At the ωB97M-V/SMD//B3LYP-D4 level, the second intermediate in the aqueous cleavage of the Si-O bond of SiF3-OSi(OH)3 (a cluster model of SiO2) by HF2⁻ with NH4⁺ (3 further explicit waters, etchant at 1 mol/L, its parts already together, associative path; at this point: adduct) shows a Wiberg bond index (WBI) for the Si-O bond to the departing group of 0.54, a q_IAO(central Si) of 1.98 e and a net atomic charge of the leaving O from IAO population analysis of -1.04 e. According to ωB97M-V/SMD//B3LYP-D4, the third TS of the aqueous SiF₃-OSi(OH)₂F + HF reaction (Si-O bond-breaking pathway, cluster model of SiO₂) (3 further explicit waters, etchant at 1 mol/L, associative path; at this point: H transfer) has a Wiberg bond index (WBI) for the Si-O bond to the departing group of 0.40, a q_IAO(central Si) of 2.00 e and a net atomic charge of the leaving O from IAO population analysis of -0.90 e. According to ωB97M-V/SMD//B3LYP-D4, the second transition state in the aqueous cleavage of the Si-O bond of Si(OSiH3)2(NH2)-OSiH3 (a cluster model of silicon oxynitride) by OH⁻ (3 further explicit waters, etchant at 1 mol/L, associative path; at this point: Si-O breaks) has a Wiberg bond index (WBI) for the Si-O bond to the departing group of 0.17, a q_IAO(central Si) of 1.84 e and a net atomic charge of the leaving O from IAO population analysis of -1.03 e. At the ωB97M-V/SMD//B3LYP-D4 level, the second transition state in the aqueous cleavage of the Si-O bond of Si(OH)2F-OSiH3 (a cluster model of SiO2) by HF2⁻ with NH4⁺ (3 further explicit waters, etchant at 1 mol/L, its parts already together, associative path; at this point: Si-O breaks and H transfer) shows a Wiberg bond index (WBI) for the Si-O bond to the departing group of 0.25, a q_IAO(central Si) of 1.98 e and a net atomic charge of the leaving O from IAO population analysis of -0.88 e. According to ωB97M-V/SMD//B3LYP-D4, the third intermediate in the aqueous cleavage of the Si-O bond of SiF3-OSi(OH)3 (a cluster model of SiO2) by H3PO4 with H3O⁺ (3 further explicit waters, etchant at 1 mol/L, its parts already together, associative path; at this point: adduct) has a Wiberg bond index (WBI) for the Si-O bond to the departing group of 0.35, a q_IAO(central Si) of 1.98 e and a net atomic charge of the leaving O from IAO population analysis of -0.81 e. According to ωB97M-V/SMD//B3LYP-D4, the second transition state in the aqueous cleavage of the Si-O bond of Si(OH)3-OAl(OH)3⁻ (a cluster model of a silicate of Al) by HF (3 further explicit waters, etchant at 1 mol/L, associative path; at this point: 2 H transfers) has a Wiberg bond index (WBI) for the Si-O bond to the departing group of 0.57, a q_IAO(central Si) of 1.90 e and a net atomic charge of the leaving O from IAO population analysis of -1.04 e. According to ωB97M-V/SMD//B3LYP-D4, Si(OH)F₂-OSiH₃(aq) (prior to attack on the bond marked by the dash) has a Wiberg bond index (WBI) for the Si-O bond to the departing group of 0.78, a q_IAO(central Si) of 2.09 e, a net atomic charge of the leaving O from IAO population analysis of -1.02 e, a HOMO energy of -11.554 eV and a lowest unoccupied molecular orbital (LUMO) energy (state may be diffuse) of 0.622 eV. According to ωB97M-V/SMD//B3LYP-D4, the fourth transition state in the aqueous cleavage of the Si-O bond of Si(OSiH3)(OH)2-OSiH3 (a cluster model of SiO2) by HF with HCl (3 further explicit waters, etchant at 1 mol/L, its parts already together, associative path; at this point: Si-O breaks) has a Wiberg bond index (WBI) for the Si-O bond to the departing group of 0.22, a q_IAO(central Si) of 1.95 e and a net atomic charge of the leaving O from IAO population analysis of -0.86 e. At the ωB97M-V/SMD//B3LYP-D4 level, the second transition state in the aqueous cleavage of the Si-O bond of Si(OH)3-OSi(OH)3 (a cluster model of SiO2) by HCl (3 further explicit waters, etchant at 1 mol/L, its parts already together, associative path; at this point: Si-O breaks) shows a Wiberg bond index (WBI) for the Si-O bond to the departing group of 0.26, a q_IAO(central Si) of 1.76 e and a net atomic charge of the leaving O from IAO population analysis of -0.88 e. At the ωB97M-V/SMD//B3LYP-D4 level, the second transition state in the aqueous cleavage of the Si-O bond of SiF2-O in the ring SiF2O(SiH2O) (a cluster model of strained SiO2) by OH⁻ (3 further explicit waters, etchant at 1 mol/L, associative path; at this point: Si-O breaks) shows a Wiberg bond index (WBI) for the Si-O bond to the departing group of 0.26, a q_IAO(central Si) of 1.97 e and a net atomic charge of the leaving O from IAO population analysis of -1.04 e. At the ωB97M-V/SMD//B3LYP-D4 level, the first transition state in the aqueous cleavage of the Si-O bond of Si(OH)3-OAl(OH)3⁻ (a cluster model of a silicate of Al) by water (helped by H3PO4) (3 further explicit waters, etchant at 1 mol/L, associative path; at this point: Si-O forms) shows a Wiberg bond index (WBI) for the Si-O bond to the departing group of 0.51, a q_IAO(central Si) of 1.90 e, a net atomic charge of the leaving O from IAO population analysis of -0.87 e and a WBI of the forming Si–O bond of 0.21. At the ωB97M-V/SMD//B3LYP-D4 level, the first intermediate in the aqueous cleavage of the Si-O bond of Si(OSiH3)F2-OSiH3 (a cluster model of SiO2) by water (helped by NH4⁺) (3 further explicit waters, etchant at 1 mol/L, associative path; at this point: adduct) shows a Wiberg bond index (WBI) for the Si-O bond to the departing group of 0.70, a q_IAO(central Si) of 1.97 e and a net atomic charge of the leaving O from IAO population analysis of -1.02 e. At the ωB97M-V/SMD//B3LYP-D4 level, the intermediate in the aqueous cleavage of the Si-O bond of SiF3-OSO2OH (a cluster model of SiO2 in sulfuric acid) by HF (3 further explicit waters, etchant at 1 mol/L, associative path; at this point: adduct) shows a Wiberg bond index (WBI) for the Si-O bond to the departing group of 0.61, a q_IAO(central Si) of 2.06 e and a net atomic charge of the leaving O from IAO population analysis of -0.95 e. At the ωB97M-V/SMD//B3LYP-D4 level, the second transition state in the aqueous cleavage of the Si-O bond of Si(OSiH3)2(CH3)-OSiH3 (a cluster model of a low-k organosilicate) by HF (3 further explicit waters, etchant at 1 mol/L, associative path; at this point: Si-O breaks and H transfer) shows a Wiberg bond index (WBI) for the Si-O bond to the departing group of 0.42, a q_IAO(central Si) of 1.80 e and a net atomic charge of the leaving O from IAO population analysis of -0.93 e. According to ωB97M-V/SMD//B3LYP-D4, the intermediate in the aqueous cleavage of the Si-O bond of Si(CH3)(OH)2-OSi(OH)3 (a cluster model of a low-k organosilicate) by acid hydrolysis with H3O⁺ (3 further explicit waters, etchant at 1 mol/L, associative path; at this point: adduct) has a Wiberg bond index (WBI) for the Si-O bond to the departing group of 0.39, a q_IAO(central Si) of 1.79 e and a net atomic charge of the leaving O from IAO population analysis of -0.86 e. According to ωB97M-V/SMD//B3LYP-D4, the second intermediate in the aqueous cleavage of the Si-O bond of SiF3-OSi(CH3)3 (a cluster model of a silylated oxide or low-k film) by OH⁻ (3 further explicit waters, etchant at 1 mol/L, associative path; at this point: adduct) has a Wiberg bond index (WBI) for the Si-O bond to the departing group of 0.61, a q_IAO(central Si) of 1.93 e and a net atomic charge of the leaving O from IAO population analysis of -1.03 e. At the ωB97M-V/SMD//B3LYP-D4 level, the fourth transition state in the aqueous cleavage of the Si-O bond of SiF3-OSi(CH3)3 (a cluster model of a silylated oxide or low-k film) by acid hydrolysis with H3O⁺ (3 further explicit waters, etchant at 1 mol/L, associative path; at this point: Si-O breaks) (remark: the vibrations don't confirm a saddle) shows a Wiberg bond index (WBI) for the Si-O bond to the departing group of 0.15, a q_IAO(central Si) of 2.09 e and a net atomic charge of the leaving O from IAO population analysis of -0.84 e. According to ωB97M-V/SMD//B3LYP-D4, the second transition state in the aqueous cleavage of the Si-O bond of Si(OH)2F-OSiH3 (a cluster model of SiO2) by H2O2 (keeping its O-O bond) (3 further explicit waters, etchant at 1 mol/L, associative path; at this point: H transfer) has a Wiberg bond index (WBI) for the Si-O bond to the departing group of 0.43, a q_IAO(central Si) of 1.91 e and a net atomic charge of the leaving O from IAO population analysis of -0.92 e. At the ωB97M-V/SMD//B3LYP-D4 level, the second transition state in the aqueous cleavage of the Si-O bond of Si(OH)3-OPO(OH)2 (a cluster model of phosphosilicate glass) by H3PO4 (3 further explicit waters, etchant at 1 mol/L, associative path; at this point: Si-O breaks) shows a Wiberg bond index (WBI) for the Si-O bond to the departing group of 0.28, a q_IAO(central Si) of 1.90 e and a net atomic charge of the leaving O from IAO population analysis of -0.98 e. According to ωB97M-V/SMD//B3LYP-D4, the third intermediate in the aqueous cleavage of the Si-O bond of SiF2-O in the ring SiF2O(SiH2O)3 (a cluster model of SiO2) by HF (3 further explicit waters, etchant at 1 mol/L, associative path; at this point: adduct) has a Wiberg bond index (WBI) for the Si-O bond to the departing group of 0.60, a q_IAO(central Si) of 1.95 e and a net atomic charge of the leaving O from IAO population analysis of -1.04 e. At the ωB97M-V/SMD//B3LYP-D4 level, the second transition state in the aqueous cleavage of the Si-O bond of Si(OH)3-OSi(OH)F2 (a cluster model of SiO2) by HF2⁻ (3 further explicit waters, etchant at 1 mol/L, associative path; at this point: Si-O breaks and H transfer) shows a Wiberg bond index (WBI) for the Si-O bond to the departing group of 0.22, a q_IAO(central Si) of 1.94 e and a net atomic charge of the leaving O from IAO population analysis of -1.06 e. At the ωB97M-V/SMD//B3LYP-D4 level, the first intermediate in the aqueous cleavage of the Si-O bond of Si(CH3)(OH)2-OSiH3 (a cluster model of a low-k organosilicate) by HF with H3PO4 (3 further explicit waters, etchant at 1 mol/L, its parts already together, associative path; at this point: adduct) shows a Wiberg bond index (WBI) for the Si-O bond to the departing group of 0.49, a q_IAO(central Si) of 1.81 e, a net atomic charge of the leaving O from IAO population analysis of -0.99 e and a Wiberg bond index (WBI) for the new Si-F bond of 0.42. According to ωB97M-V/SMD//B3LYP-D4, the second transition state in the aqueous cleavage of the Si-O bond of SiH2(SiH3)-OH (a cluster model of silicon) by HF2⁻ (3 further explicit waters, etchant at 1 mol/L, associative path; at this point: Si-O breaks and 2 H transfers) has a Wiberg bond index (WBI) for the Si-O bond to the departing group of 0.39, a q_IAO(central Si) of 0.92 e and a net atomic charge of the leaving O from IAO population analysis of -0.80 e. According to ωB97M-V/SMD//B3LYP-D4, the second transition state for cleavage of the Si–O bond in the SiO₂ cluster model Si(OH)₃-OSiH₃ by OH⁻ in water (no further explicit waters, etchant at 1 mol/L, associative path; at this point: Si-O breaks) has a Wiberg bond index (WBI) for the Si-O bond to the departing group of 0.22, a q_IAO(central Si) of 1.90 e and a net atomic charge of the leaving O from IAO population analysis of -1.12 e.